DFT results

Formula; Symmetry; System; Functional; Result
Mg4Cd2TeSe5; P1; -1% uniaxial strain along [001]; r2SCAN; "lowest Γ-point phonon frequency excluding acoustic modes (imaginary reported as negative) 41.59 cm-1; mean electronic dielectric constant ε_∞ 4.997; zero-frequency electronic refractive index (directional average) 2.236"
Ba3Ca4O7; #71; -; PBEsol; average electron effective mass 0.71 m_e